Computed values

crystal & space group & case & theory & remark & result \\
\hline
the gas-phase dissociation AlHI⁻ → AlI + H⁻ & - & - & ωB97M-V//ωB97X-D3(BJ) & not checked against measurements & dissociation energy (T = 0 K) 2.60 eV \\
SiGe (F-43m) with Sn replacing 3.7% of the Si atoms (8.7×10²⁰ cm⁻³) & - & ordered alloy, periodically repeated neutral dopants, lattice constants fixed at the undoped r2SCAN values, no SOC & r2SCAN & not checked against measurements & doping-induced valence band edge shift (aligned at the host cores) 0.052 eV; Bloch spectral weight of the VB edge 97 %; Sn share of the VB edge 4.8 %; change in CBM energy due to doping, with the host atom cores as reference 0.003 eV; CBM spectral weight 99 %; Sn character at the bottom of the conduction band 2.0 % \\
LaPt2B2C & I4/mmm & cell and coordinates from the r²SCAN meta-GGA & r2SCAN+SOC & - & vF (Fermi-surface average) 5.76 ×10⁵ m/s \\
Al-terminated θ-CuAl2(001) slab with one O-for-Al substitution in its top atomic layer & - & oxygen relaxes away from the ideal site & RPBE on rescaled rev-vdW-DF2 geometries & the same calculation in rev-vdW-DF2 missed its lab check on pure metals; metastable, as the impurity lies lower away from the site & substitution energy ΔE_sub (O reservoir: H2O gas minus H2, Al reservoir: solid Al) -0.39 eV; E_seg (vs. equivalent site 4.7 Å deep, negative when this site is preferred) -0.28 eV \\
bare Co(0001) substrate & - & ordered monolayer of the sulfonic acid C4H10O3S (R-SO3H → RSO3* + ½ H2, R = butyl), 4.76 molecules per square nanometre, with 1 in the computational cell & optB88-vdW on rev-vdW-DF2 geometries & not checked against measurements; noisy by about 0.05 eV & work function Φ of the uncoated substrate 5.23 eV \\
CH3C(O)O* dissociation to CH2C(O)O* + H* at the (110) surface of molybdenum & - & - & harmonic transition-state theory on rev-vdW-DF2 & this method missed its lab check on barriers & log₁₀ of the forward rate constant kf (s⁻¹) at 200 °C 7.0; log₁₀ of the forward rate constant kf (s⁻¹) at 300 °C 8.0; log₁₀ of the forward rate constant kf (s⁻¹) at 400 °C 8.7; log10 of the reverse rate constant in s⁻¹ at 300 °C, per site at unit coverages 5.3 \\
reaction MoCl* + H* → Mo* + HCl* on Si-terminated hexagonal MoSi2(10-11) & - & - & harmonic transition-state theory on RPBE//rev-vdW-DF2 & the saddle is mainly another motion than the bond's breaking & log10 of the forward rate constant in s⁻¹ at 200 °C, per site at unit coverages -9.6; log10 of the forward rate constant in s⁻¹ at 300 °C, per site at unit coverages -5.3; log10 of the forward rate constant in s⁻¹ at 400 °C, per site at unit coverages -2.4; log10 of the reverse rate constant in s⁻¹ at 300 °C, per site at unit coverages 12.2 \\
gas-phase electron-impact dissociative ionization MnBr(CO)2 + e⁻ → CO⁺ + MnBr(CO) + 2e⁻ & - & - & PBE0-D3(BJ)//ωB97X-D3(BJ) & not checked against measurements & thermochemical threshold at 0 K 14.72 eV \\
the reaction Al(acac)(CH3)* → Al(CH3)* + acac* on Rh(111) & - & acac: acetylacetonate & rev-vdW-DF2 & this method missed its lab check & intrinsic activation energy of the surface step, from the adsorbed reactant 1.27 eV \\
LiRh3 & Imm2 & r2SCAN cell and atomic positions, with b > c > a & r2SCAN+SOC + Boltzmann transport with a constant mean free path & not checked against measurements & relative resistivity change in a transverse magnetic field (orbital effect, averaged over three axes, B times mean free path of 100 T nm) 0.95 %; relative resistivity change in a transverse magnetic field (orbital effect, averaged over three axes, B times mean free path of 1000 T nm) 31 %; orbital LMR at B × MFP = 100 T nm (mean of three axes) 0.20 %; orbital LMR at B × MFP = 1000 T nm (mean of three axes) 5.9 % \\
Al/Ni-terminated NiAl(110) with adsorbed N(CH3)2 & - & - & RPBE//rev-vdW-DF2 & the same calculation in rev-vdW-DF2 missed its lab check & formation energy relative to CH4(g), NH3(g) and H2(g) 2.61 eV \\
amorphous indium gallium oxide with an atomic In:Ga ratio of 1:1 & - & Ga atom (neighbours O at 1.87, 1.90, 1.94 and 1.99 Å; H at 1.69 Å; nearest metal In at 3.10 Å; 1.69 Å from the defect) at interstitial H (charge -1; as H on metal; nearest metals Ga at 1.7 Å, In at 2.0 Å, In at 2.7 Å, Ga at 3.0 Å and In at 3.6 Å) & r2SCAN ΔSCF & not checked against measurements; a learned potential made the glass; usually not the lowest form at this charge; without the cell's charged background, about 0.2 eV higher per unit of positive charge & XPS chemical shift ΔEb of the Ga 2p level relative to its mean in the defect-free film -0.58 eV \\
gas-phase reaction AlMe2(SiCl3) → AlMe2 + SiCl3 & - & - & r2SCAN-D4//PBE0-D3(BJ) & not checked against measurements & BDE at 298 K 282.7 kJ/mol \\
amorphous InGaZnO4 (cooled at 3 K/ps) & - & O atom (bonded to 2 In and 1 Ga; to 2 In, 1 Ga and 1 Zn without the defect; 3.67 Å from the defect) at an O vacancy (charge +2; the missing O was bonded to 2 Ga and 1 Zn; nearest metals Ga at 1.9 Å, Zn at 1.9 Å, Ga at 2.0 Å, Zn at 3.2 Å and Zn at 3.3 Å) & LAK on r2SCAN geometries & such values missed their lab check; a learned potential made the glass & nuclear quadrupole coupling constant C_Q of ¹⁷O 4.04 MHz \\
aqueous [Ni(CH4N2O)(H2O)5]²⁺ & - & octahedral, triplet, ligand bound by 1 carbonyl O; ligand, in any protonation state: urea & ωB97M-V/SMD//B3LYP-D4 with no outer waters & - & Wiberg bond order from Ni to the ligand's carbonyl O 0.20; Ni–O(water) Wiberg bond order 0.16 \\
nitrogen-doped polar orthorhombic ZrO2 (space group Pca2_1), N on 3.12% of anion sites, compensating V_O on 1.56% of O sites & - & (001)-oriented layer strained -2% along both in-plane axes, Zr32O61N2 cell & LDA & not checked against measurements & unit-cell parameter a 5.104 Å; b 4.920 Å; cell parameter c 5.124 Å \\
zinc blende GaN with Mg on 12.5% of the cation sites and Ti on 12.5% of the cation sites & - & stress-free, one quasi-random Ga36Mg6Ti6N48 cell & r2SCAN & the same calculation in HSE06 missed its lab check & calculated band-gap energy (counting any defect levels) 2.32 eV \\
amorphous In-Ga-Zn oxide (In:Ga:Zn = 3:1:2) & - & O atom (bonded to 3 In and 1 Zn; 2.81 Å from the defect) at an O vacancy holding one H (charge +1; as H on metal; the missing O was bonded to 4 In; nearest metals In at 2.1 Å, In at 2.3 Å, In at 2.3 Å, In at 2.5 Å and Ga at 3.5 Å) & r2SCAN & such values missed their lab check; a learned potential made the glass & nuclear quadrupole coupling constant C_Q of ¹⁷O 3.82 MHz; asymmetry parameter η of the electric field gradient tensor 0.51 \\
the aqueous cleavage of the Ge-Sn bond of GeH3-SnH3 (a cluster model of GeSn) by HF & - & 3 further explicit waters, etchant at 1 mol/L, direct path with no adduct & ωB97M-V/SMD//B3LYP-D4 & this method missed its lab check & electronic energy of the reactant complex relative to the isolated reactants -19.6 kJ/mol; electronic energy of the first transition state relative to the separated reactants (Ge-F forms, Ge-Sn breaks and 2 H transfers) 96.5 kJ/mol; electronic energy of the reaction intermediate (bond broken, new group bound to the centre) relative to the isolated reactants 90.5 kJ/mol; relative electronic energy of TS2 (2 H transfers, separated reactants as zero) 106.8 kJ/mol; electronic energy of the product complex relative to the isolated reactants 0.9 kJ/mol \\
amorphous Si2N2O with 1.7 × 10¹⁴ NH2/cm², 3.4 × 10¹⁴ OH/cm² and 3.4 × 10¹⁴ NH/cm² & - & etch step (*NH)2(*O)SiF + HF(g) → (*NH)(*O)SiF2 + *NH2 (HF breaking the Si-N back bond), Si center with initial d(Si–F) = 1.59 Å, d(Si–O) = 1.64 Å and d(Si–N) = 1.69, 1.71 Å, breaking the 1.71 Å bond, cell area 1.18 nm² & r2SCAN+rVV10 & not checked against measurements; its edge-sharing tetrahedra may be unusually reactive; one patch of a glass that a learned potential made; one site of one small amorphous model; the surface is metastable, as it has a lower form & energy of the product state with respect to the non-interacting reactants -1.32 eV \\
amorphous oxide with a metal composition of In:Ga:Zn = 4:1:1 & - & In atom (bonded to 6 O; 2.91 Å from the defect) at interstitial H (charge -1; as a hydroxyl; nearest metals In at 2.4 Å, Zn at 2.5 Å, In at 2.5 Å, In at 2.8 Å and In at 2.9 Å) & r2SCAN & not checked against measurements; a learned potential made the glass; metals trap two of the electrons, and in HSE06 such forms are almost never as stable as charge +1; includes a lasting rearrangement of the glass; without the cell's charged background, about 0.2 eV higher per unit of positive charge; with the core hole its sign may differ & initial-state In 1s core-level binding energy shift relative to the In average in the defect-free film 0.16 eV; defect-induced initial-state shift in the In 1s binding energy of the same atom 0.02 eV \\
amorphous Al2O3 with 7.2 OH per nm² & - & reaction [C6H6N]* + MoCp2H2 → H* + [C6H6N]MoH(C5H5)2 (MoCp2H2 = bis(cyclopentadienyl)dihydridomolybdenum) at a full inhibitor layer of aniline (bound by aniline + OH* → C6H6N* + H2O; 4.5 per nm²), less one molecule per cell,, 1.11 nm² cell, gas at 10 Pa & transition-state theory on optB88-vdW//r2SCAN+rVV10 & not checked against measurements; from a constrained structure, not a true saddle; one patch of a glass that a learned potential made; the slab has a lower form; with estimated vibrations & log10 of the site-normalised net rate (s⁻¹) at 150 °C, parallel reactions not considered -25.0; log10 of the site-normalised net rate (s⁻¹) at 250 °C, parallel reactions not considered -20.4; log10 of the site-normalised net rate (s⁻¹) at 350 °C, parallel reactions not considered -17.2 \\
La-doped rutile TiO2 with 2 La replacing Ti and 1 O vacancy per 8 formula units & - & lowest-energy configuration sampled, (001) thin film at 0% biaxial epitaxial strain, space group P1, axes referred to ideal rutile with a ≤ b & LDA & the same calculation in PBEsol on the r2SCAN+rVV10 structure missed its lab check; the rutile cell is partly reconstructed & electronic dielectric constant along a 5.01; ε∞ along b 5.13; ε∞ along c 5.51 \\
the reaction cyclo[CCHCHCHCH]* → cyclo[CCCHCHCH]* + H* on Ni/Si-terminated NiSi(111) precovered with 13.0 Si per nm² & - & 1.16 nm² cell & optB88-vdW//rev-vdW-DF2 & not checked against measurements & reaction energy with each species adsorbed separately -0.52 eV \\